Calculations on F diffusion into the Mo(111) surface (1.9 F/nm², most stable surface site → most stable subsurface site within the top 2.15 Å) with RPBE on rescaled rev-vdW-DF2 geometries (remark: not checked against measurements) yield an overall energy barrier without zero-point correction of 5.80 eV.
With HSE06-D3(BJ)//r2SCAN+rVV10, we obtain for the reaction NH3(g) + C2H5* → NH2* + C2H6(g) (exchange with a surface group; the molecule's H atom bonds to the surface group's C atom, and the rest of the molecule stays on the surface) at a surface Ga atom on otherwise unpassivated GaN(11-20) surface (N-H at a neighbouring site, 1.14 nm² periodic surface cell) (remark: not checked against measurements; the barrier may be largely the molecule's release from another site; the path ends above the lowest product, and the step's own rise may be far lower) an overall reaction barrier, maximum energy rise from any state to a subsequent state, including product desorption of 2.25 eV.
With r2SCAN+rVV10 on rescaled rev-vdW-DF2 geometries, we obtain for inward transport of S at the Si-terminated RhSi(011) surface (MnP structure type) (b < a < c setting, 1.3 S/nm², from the most stable surface site to the most stable site within 2.15 Å of the surface) (remark: not checked against measurements; the saddle leads to a state with a displaced host atom) an overall energy barrier without zero-point correction of 4.15 eV.
Calculations on inward diffusion of N at the Si-terminated C49-TiSi2(021) surface (axes a < c < b, the most weakly bound atom of an adsorbed layer of 4.9 N atoms/nm² (4 per cell), with the others left on the surface, from its most stable site up to 2.37 Å deep to that 2.37 to 4.73 Å deep) with RPBE on rescaled rev-vdW-DF2 geometries (remark: not checked against measurements; the real surface would probably be partly covered by its own adatoms) yield an overall energy barrier without zero-point correction of 2.55 eV.
Calculations on the reaction O-WCl4* + AlEt3 → O-WEtCl3* + AlEt2Cl (ligand swap with a co-reactant; following O-H* + WCl5 → O-WCl4* + HCl; the grafted W is bonded to one O and one OH of the surface) on α-cristobalite SiO2(101) with 4.9 single silanols per nm² (1.63 nm² cell) with HSE06-D3(BJ)//r2SCAN+rVV10 with a ωB97M-V cluster correction (remark: not checked against measurements; a lower path may exist) yield an overall reaction barrier, maximum energy rise from any state to a subsequent state, including product desorption of 1.33 eV.
With r2SCAN+rVV10 on rescaled rev-vdW-DF2 geometries, we obtain for near-surface S diffusion into the Si-terminated IrSi(011) slab (cell convention b < a < c, S, 1.3 nm⁻², most stable site with depth d ≤ 2.15 Å → most stable site with 2.15 Å ≤ d ≤ 4.3 Å) (remark: not checked against measurements; metastable, as a structure with a displaced host atom lies over 1 eV lower; a whole plane shifted sideways, so it may depend on the slab's size) an overall energy barrier without zero-point correction of 1.49 eV.
With ωB97M-V//r2SCAN+rVV10, we obtain for the ligand transfer F* + Hacac → acac* + HF, which hands acac to a top Ga atom (originally bonded to 5 F) on amorphous GaF3 (1.39 nm² surface cell) (remark: r2SCAN+rVV10 missed its lab check on barriers; a lower path may exist; one site of one small amorphous model; other bonds change too; the product has a lower form) an overall activation energy with desorption included, taken as the largest climb from any state to a later one of 1.56 eV.
With ωB97M-V//r2SCAN+rVV10, we obtain for the ligand transfer F* + SiCl3(CH3) → Cl* + SiFCl2(CH3), which hands Cl to a top Zn atom (originally bonded to 4 F and 1 O) on fluorinated wz-ZnO(10-10), 11.9 F nm⁻² (1.34 nm² surface cell) (remark: r2SCAN+rVV10 missed its lab check on barriers; a more strongly bound state lies off this path; the surface is metastable, as it has a lower form) an overall activation energy with desorption included, taken as the largest climb from any state to a later one of 0.58 eV.
With r2SCAN+rVV10 on rescaled rev-vdW-DF2 geometries, we obtain for nitrogen outdiffusion at the tungsten (110) surface (most weakly bound atom of a 10.5 atoms/nm² N adlayer (6 per cell), the rest remaining adsorbed, from its most stable site at a depth of 2.15–4.3 Å to its most stable subsurface site within 2.15 Å of the surface) (remark: not checked against measurements) an overall energy barrier without zero-point correction of 1.35 eV.
With r2SCAN+rVV10, we obtain for the etch step (*Ge)GeF3 + F(g) → *Ge• + GeF4(g) (F• breaking the last Ge-Ge back bond; once the site has reacted with 2 F2) on Ge(110), with one F on each top Ge atom (1.36 nm² cell) (remark: this method missed its lab check on barriers; no saddle was found; other bonds change too; semilocal DFT tends to lower or remove radicals' barriers) an overall activation energy with desorption included, taken as the largest climb from any state to a later one of 0.61 eV.
With rev-vdW-DF2, we obtain for inward diffusion of N at the Al/Ru-terminated RuAl(110) surface (the most weakly bound atom of an adsorbed layer of 5.3 N atoms/nm² (4 per cell), with the others left on the surface, from its most stable site on the surface to that up to 2.15 Å deep) (remark: not checked against measurements) an overall energy barrier without zero-point correction of 1.29 eV, a ΔE_ZPE (transition state minus initial state) of -0.02 eV and a prefactor of the rate constant at 300 °C of 7.1e+12 s⁻¹.
With r2SCAN+rVV10 on rescaled rev-vdW-DF2 geometries, we obtain for near-surface F diffusion into the Si-terminated NiSi2(111) slab (5.9 fluorine adatoms per square nanometer (3 per cell), all left on the surface but the most weakly bound, which moves from its best surface site to its best buried site no deeper than 2.58 Å) (remark: not checked against measurements; a whole plane shifted sideways, so it may depend on the slab's size; the saddle leads to a state with another adatom moved) an overall energy barrier without zero-point correction of 4.53 eV.
Calculations on the etch step *GeF2 + *O + HF(g) + HF(g) → *GeF2-F + *O-H + HF(g) (HF splitting its H-F bond over GeF2 and O, with a second HF as the proton's relay) on fluorinated rutile GeO2(110), with 5.6 terminal F and 5.6 bridging F per nm² (at a site with one Ge that starts bonded to O at 1.84, O at 1.84, O at 1.86, O at 1.86, F at 1.92 and F at 1.92 Å, 1.07 nm² cell) with HSE06-D3(BJ)//r2SCAN+rVV10 (remark: not checked against measurements; other bonds change too; sensitive to the slab's thickness) yield an effective barrier (largest energy rise from an earlier to a later state along the pathway, including desorption) of 1.96 eV.
With HSE06-D3(BJ)//r2SCAN+rVV10, we obtain for the etch step *In + *OH + HF(g) + HF(g) → *In-F + HF(g) + H2O(g) (HF turning OH into H2O, with a second HF as the proton's relay) on hydroxylated bixbyite In2O3(111) (3.4 bridging OH nm⁻²) (1.78 nm² surface cell) (remark: not checked against measurements; a barrierless path may exist; a higher saddle may lie on the way; includes a rearrangement after desorption; the saddle covers only a later part of the step; the saddle may be that of another motion) an effective barrier (largest energy rise from an earlier to a later state along the pathway, including desorption) of 1.90 eV.
Calculations on outdiffusion of atomic nitrogen at the silicon/titanium-terminated TiSi(210) surface (axes b < c < a, the most weakly bound atom of an adsorbed layer of 10.3 N atoms/nm² (10 per cell), with the others left on the surface, from its most stable site 2.15 to 4.3 Å deep to that up to 2.15 Å deep) with BEEF-vdW on rescaled rev-vdW-DF2 geometries (remark: not checked against measurements; the layer reconstructs the surface, and other reconstructions may be lower) yield an overall energy barrier without zero-point correction of 1.17 eV.
With r2SCAN+rVV10 on rescaled rev-vdW-DF2 geometries, we obtain for outward diffusion of O at the Si-terminated ZrSi2(021) surface (axes c < a < b, the most weakly bound atom of an adsorbed layer of 4.9 O atoms/nm² (3 per cell), with the others left on the surface, from its most stable site up to 2.58 Å deep to that on the surface) (remark: not checked against measurements) an overall energy barrier without zero-point correction of 0.84 eV.